Q: What does WC give for MnCoIn (I4mm)?
A: The magnetic moment per atom is 1.61 μB/atom.

Task: estimate the DFT (PBEsol) result for manganese silicon telluride (Mn3Si2Te6) (P-31c) (pressurized to 1.5 GPa) (remark: not the ground state).
Answer: magnetic moment per atom 1.08 μB/atom